CsCeHg2Br8 in P-1 by r2SCAN+rVV10 => magnetisation μ$_{0M}$ 0.027 T
orthorhombic Sc$_{7}$Sn$_{3}$N$_{2}$ (scandium tin nitride) in Cmmm, No. 65 by DFT-r2SCAN => magnetisation μ$_{0M}$ 0.042 T, electron spin polarisation at ε$_{F}$ 15 %
monoclinic Cs$_{3}$AlP$_{2}$ (cesium aluminum phosphide) in P2$_{1}$/c, No. 14 by DFT-HSE06 => calculated smallest valence-to-conduction band separation at the same k-point 1.83 eV, calculated fundamental gap including spin–orbit effects 1.81 eV
orthorhombic Ag$_{2}$SnSe$_{3}$ (silver tin selenide) in Imm2, No. 44 by HSE06+SOC => m$_{e}$* 0.07 m₀
monoclinic CaLaCrWO$_{6}$ in Pc, No. 7 by r2SCAN+U shifted to the HSE06 gap => refractive index at 589 nm normal to the ab plane 2.01, index of refraction for a-polarized light (589 nm) 2.23, refractive index for 589 nm light polarised parallel to the b-axis 2.24
tetragonal AgMnSeF$_{2}$ in P4/mmm, No. 123 by DFT-r2SCAN => elastic modulus c$_{11}$ 219 GPa, elastic modulus c$_{12}$ 70.0 GPa, elastic modulus c$_{13}$ 31.4 GPa, elastic modulus c$_{33}$ 69.4 GPa, elastic modulus c$_{44}$ 19.3 GPa, elastic modulus c$_{66}$ 33.7 GPa
orthorhombic La$_{5}$FeZn$_{2}$ intermetallic in Pbam, No. 55 by DFT-r2SCAN => average Bader volume per La atom 27.8 Å^3, average Bader volume per Fe atom 28.1 Å^3, average Bader volume per Zn atom 30.6 Å^3
monoclinic Ba$_{2}$P$_{7}$I in P2$_{1}$/m, No. 11 by r2SCAN+rVV10 => shear modulus 18.9 GPa, Young's modulus of elasticity 47.7 GPa, Poisson ratio 0.26, mass density 3.87 g/cm3, B 32.6 GPa, universal anisotropy index A^U 0.36